Computed values

According to rev-vdW-DF2, tailed-C7 adsorbed on Mo(110) (tailed-C7: a ring of six bare carbon atoms with a seventh on it) has a shortest interfacial C–Mo bond, adsorbate C to surface Mo of 2.03 Å and a longest intra-adsorbate C-C bond length of 1.50 Å.